First-principles data

HSE06 run on Li5Ni3Sn2O10 (space group P1) finished: formation energy = -1.74 eV per atom
r2SCAN+rVV10 run on CsSn₂Br₅ (space group I4/mcm, tetragonal) finished: net magnetic moment = 0.00 μB per atom